[r²SCAN] Ta7Ti (P4/mmm): DOS within ~0.2 eV of EF = 1.443 states/eV per atom